DFT results

| Compound | Space group | Case | experiment | Functional | Theoretical smallest direct gap [eV] |
|---|---|---|---|---|---|
| In2GaAlO6 | P-6m2 | +2.4% biaxial strain in the (0001) plane | - | PBE0@PBE | 4.291 |
| AlN4Sc2Y | Pm, monoclinic | at the lattice parameters of YGa2AlN4 | - | GW (G0W0 from PBEsol) | 3.653 |
| 27R-carborundum | R3m, rhombohedral | (0001) biaxial strain, ε = +1% | unstrained SiC (3C, F-43m): smallest direct gap = 5.8 eV (X5v-X1c critical point transition, assigned with band calculation, reflectivity) | PBEsol | 3.059 |
| SnGeO4 | P-3m1 | -2% biaxial strain in the (0001) plane | - | LDA | 2.818 |
| AlInO3 | P6_3/mmc, hexagonal | (10-10) biaxial strain, ε = -1% | - | HSE06@PBE | 4.169 |
| F6SnZr | - | nanosheet, ε_biax = +1% in plane | - | HSE06@PBE | 6.563 |
| C5GeSi4 | I-4, tetragonal | at the lattice parameters of SnSi4C5 | - | LDA | 2.105 |
| otavite (cadmium(II) carbonate) | - | -3.6% biaxial strain in (10-10), no Poisson relaxation | - | HSE06@PBE | 5.591 |
| Mo2SeTe3 | P3m1 | +1% biaxial strain in the (0001) plane, other dimensions held | - | HSE06 | 1.152 |
| MoSSe3W | P3m1, trigonal | - | - | PBE+D3(BJ) | 1.011 |
| Bi2GeSb2Te7 | P3m1, trigonal | (0001) biaxial strain, ε = -1% | - | rev-vdW-DF2 | 0.291 |
| Zr2S3Se | P3m1 | - | - | PW91 | 0.993 |